formula, space group, theory, net spin moment [μB/atom]
triclinic MgCr₂O₁₀P₂, P1, r2SCAN+U, 0.27